First-principles data

iron disilicide (Cmce, No. 64), tungsten-for-iron substitution (site 2 of 2), substitution level 1/8
functional: DFT-LDA
remark: doubtful: it includes the strain energy of another functional's geometry
substitutional energy: 2.59 eV

In5Al2As6Sb (Cm, No. 8), neutral indium-on-aluminum antisite defect (next to 4 As), relative to the pure elements, supercell of 28 atoms
functional: GGA-PBEsol
remark: doubtful: it relaxed to a cell whose proportions differ from the given one's by over 8%
formation enthalpy: 0.42 eV

TiMo3 (Immm, No. 71)
functional: HSE
N(E) within ~0.2 eV of E_F: 0.496 states/eV per atom
mean magnitude of the group velocity on the Fermi surface: 5.787 10⁵ m/s

TiMoS2Se2 (P3m1, No. 156), phosphorus-for-sulfur substitution (next to 3 Ti), substitution level 1/8
functional: PET-OMAD-S (machine-learned potential)
remark: doubtful: it includes the strain energy of another functional's geometry
substitutional energy: 2.17 eV

WMoRu5Co (Amm2), neutral Ru vacancy (site 1 of 3), 32-atom cell, from the pure elements
functional: r²SCAN+rVV10
formation enthalpy: 3.03 eV

PtAgCu3 (I4mm, No. 107), neutral platinum-on-copper antisite defect (next to 9 Cu and 4 Pt), 25-atom host supercell
functional: AM05
N(E) within ~0.4 eV of E_F: 0.451 states/eV per atom

Pt2Cu (Cmcm), (100) surface, 7.5 Å film
functional: GGA-PBEsol
surface energy γ: 2.13 J m-2

beta-arsenic telluride, bismuth-for-arsenic substitution, substitution level 1/14
functional: r²SCAN+D3(BJ)
a: 4.080 Å
lattice parameter c: 30.01 Å
mean dopant-site bond length (CN = 6): 3.100 Å
ΔV/V (per-atom volumes): 2.537 %

beta-WB (Cmcm), Al substituting for B, 1 in 14
functional: DFT-LDA
N(E) within ~0.4 eV of E_F: 0.386 states/eV per atom

Ni3Sb (Pm-3m, No. 221)
functional: HSE
computed energy band gap: 0.00 eV

chalcopyrite ZnGeP2 (I-42d), Ag substituting for Ge, 1 in 8
functional: r²SCAN
remark: doubtful: the moment doesn't fit the electron count, so bands are partly filled on this k-mesh
total magnetization of the cell: 0.873 Bohr magnetons
max. atomic spin moment m_s: 0.084 Bohr magnetons

La5Pb3Sb (P63/mcm, No. 193)
functional: r²SCAN
a: 9.851 Å
lattice parameter c: 7.342 Å

Fr2NbSeBr5 (I4mm, No. 107), neutral helium interstitial defect, relative to the pure elements, supercell of 36 atoms
functional: PET-MAD-S 1.6 (machine-learned potential)
formation enthalpy: 0.04 eV

RbCuCl3 (C2/c), neutral Cu vacancy (site 1 of 2), 40-atom cell
functional: GGA-PBEsol
total magnetization of the cell: 5 Bohr magnetons
max. atomic spin moment m_s: 0.504 Bohr magnetons

bismuth indate(11-20) surface (R3c, No. 161), 11.7 Å thin film
functional: vdW-DF3-opt1
computed energy band gap: 2.43 eV

cadmium chloride, neutral chlorine-site vacancy in a sheet, 36-atom host supercell
functional: WC
remark: doubtful
electron affinity χ: 5.05 eV

Ca4Au2Ge(10-11) surface (R-3m, No. 166), 12.9 Å thin film
functional: GGA-PBEsol
surface energy γ: 0.77 J m-2

TaMoCo5Al (Amm2, No. 38), neutral hydrogen interstitial defect, 32-atom host supercell
functional: r²SCAN
remark: doubtful
greatest distance moved by any host atom: 0.132 Å

Sr2Pd3ZnGa4 (P-4m2, No. 115)
functional: HSE
cell volume per atom: 20.4 Å3/atom

RhPdBi4 (P4/mmm), (101) surface, 7.7 Å film
functional: r²SCAN
N(E) within ~0.2 eV of E_F: 0.515 states/eV per atom

tetra-auricupride (AuCu), platinum-for-copper substitution, substitution level 1/16
functional: HSE
N(E) within ~0.4 eV of E_F: 0.233 states/eV per atom

Zr5BN4 (I4/m, No. 87), neutral nitrogen-site vacancy, relative to the pure elements, supercell of 30 atoms
functional: GGA-PBEsol
formation enthalpy: 3.36 eV

MgTl2SiSe4 (I-42m, No. 121)
functional: GGA-PBEsol
electron effective mass: 0.28 m0

LaCr2SiGeC (P4mm, No. 99)
functional: r²SCAN
N(E) within ~0.4 eV of E_F: 0.518 states/eV per atom
spin polarization near the Fermi level: -4.34 %
max. atomic spin moment m_s: 1.660 Bohr magnetons